Simulation summary

monoclinic CClLaN₂ (P2₁/m), (001) in-plane biaxial strain of -2.4% by HSE06@PBE → calculated direct band gap 5.516 eV
triclinic C₁₀H₈Cl₂CuI₂N₂ (P-1), under uniaxial strain of +0.5% in the [100] direction by HSEsol (remark: doubtful) → CBM effective mass 2.77 m_0
rhombohedral CsRbSn₂O₃ (cesium rubidium tin oxide) (R-3m) by DFT (PBEsol) → volume per atom 24.5 Å³/atom
hexagonal RhCo₃ intermetallic (P-6m2) by r2SCAN meta-GGA → density of states within about 0.2 eV of the Fermi energy 0.780 states/eV per atom, Fermi velocity averaged over the Fermi surface 3.844 10⁵ m/s, spin polarization near E_F -60.04 %, maximum local spin moment 2.000 Bohr magnetons
cubic IrMn₇ intermetallic (Fm-3m), under uniaxial strain of +1% in the [001] direction by r2SCAN meta-GGA → density of states within about 0.2 eV of the Fermi energy 0.726 states/eV per atom, spin polarization near E_F -43.74 %, maximum local spin moment 3.800 Bohr magnetons
cubic Au₃Cu intermetallic (Pm-3m), (111) in-plane biaxial strain of +1% by r2SCAN meta-GGA (remark: doubtful) → density of states within about 0.2 eV of the Fermi energy 0.307 states/eV per atom, Fermi velocity averaged over the Fermi surface 9.180 10⁵ m/s, strain energy E_s 1.323 meV/atom
monoclinic Mg₄ZnCdS₆ (magnesium zinc cadmium sulfide) (C2) by DFT-LDA → calculated direct band gap 1.117 eV
Ta4Mn (I4/m) by MACE-MPA-0 (machine-learned potential) → bulk modulus B 237 GPa
NiGe2P3 (Cm) by PBEsol+DMFT → largest screened d-shell local moment in the paramagnetic phase 0.075 Bohr magnetons, instantaneous d-shell moment (maximum over sites) 0.996 Bohr magnetons, quasiparticle mass enhancement factor m*/m_b 1.158
orthorhombic ordered Cu₃Si₀.₅Ge₀.₅ (Pmm2), under uniaxial strain of -1% in the [100] direction by rSCAN → density of states within about 0.2 eV of the Fermi energy 0.263 states/eV per atom
Sn3VSe3Te5 (P3m1) by HSE06 hybrid DFT → calculated VBM–CBM gap 0.00 eV
tetragonal Y₂CoNi₃Si₄ (yttrium cobalt nickel silicide) (P-4m2), (100) in-plane biaxial strain of +0.5% by DFT (PBEsol) → volume per atom 14.4 Å³/atom
Y6AsBi3Sb2 (C2), +1.5% uniaxial strain along [100] by r2SCAN meta-GGA → unit-cell edge length a 7.718 Å, b lattice parameter 13.11 Å, c-axis length 7.561 Å, D_calc 6.814 g/cc, nearest-neighbor distance averaged over all atoms 3.041 Å, smallest first-neighbour distance of antimony 3.088 Å
rhombohedral ordered Ga₀.₂₅Al₀.₇₅P₀.₇₅As₀.₂₅ (R3m), cell parameters taken from GaAl₃P₃Sb by HSE06 hybrid DFT → nearest-neighbor distance averaged over all atoms 2.436 Å, mean As-site bond distance (CN = 4) 2.483 Å
triclinic ordered Mg₀.₅Zn₀.₂₅Cd₀.₂₅O (P1), P1 configuration by rev-vdW-DF2 (remark: doubtful: it includes the strain energy of another functional's geometry) → E − E(C2/m ordering) 1.964 meV/atom
orthorhombic CLu₄Te₃ (Cmmm) by DFT (PBEsol) → ΔH_f -1.00 eV/atom
rhombohedral B₂CZr (R-3m) by HSE06 hybrid DFT → density of states within about 0.4 eV of the Fermi energy 0.251 states/eV per atom
tetragonal Nb₇Mo intermetallic (P4/mmm), (110) in-plane biaxial strain of +0.75% by MS-B86bl → density of states within about 0.2 eV of the Fermi energy 1.306 states/eV per atom
rhombohedral BiInS₃ (bismuth indium sulfide) (R3m) by WC → CBM effective mass 0.25 m_0
tetragonal Sc₂FeZn₄Ge₂ (scandium iron zinc germanide) (I4/mmm), treated as non-magnetic by r2SCAN meta-GGA → volume per atom 16.6 Å³/atom
hexagonal NbO₂ (niobium oxide) (P-6m2) by r2SCAN+D3(BJ) → density of states within about 0.4 eV of the Fermi energy 0.591 states/eV per atom
triclinic C₁₁H₁₇NSe₃ (P1) by rVV10 → ΔH_f -0.06 eV/atom
Sc2PbZrO6 (R3) by SevenNet-l3i5+D3(BJ) (machine-learned potential) → bulk modulus B 137 GPa
hexagonal InZr₃C₂ (indium zirconium carbide) (P6₃/mmc) by PET-OMat-S (machine-learned potential) → bulk modulus B 128 GPa